DFT results

[rev-vdW-DF2] MoOCl* dissociation to MoO* + Cl* over the hexagonal MoSi₂(101̄1) surface with Si termination: dTS(Mo-Cl), breaking bond = 3.16 angstrom, imaginary frequency of the transition state (magnitude, rigid slab) = 89 1/cm, net Bader charge of the adsorbate at the transition state = -1.47 e, ZPVE correction to the forward barrier height = -0.01 eV
[rev-vdW-DF2] Mo(CH₃)Cl* dissociation to Mo(CH₃)* + Cl* at the (321) surface of molybdenum: dTS(Mo-Cl), breaking bond = 3.09 angstrom, imaginary frequency of the transition state (magnitude, rigid slab) = 59 1/cm, net Bader charge of the adsorbate at the transition state = -0.76 e, ZPVE correction to the forward barrier height = -0.02 eV